1. bare Mo(110) slab, butanoic acid adsorbed, 1.12 nm² cell: r²SCAN+rVV10 d(C_ads–Mo_surf), shortest 2.16 Å, d(O_ads–Mo_surf), shortest 2.14 Å, Δd_max(C–O)/d0 upon adsorption 20 %, net charge of the adsorbed molecule by Bader charge analysis -1.04 e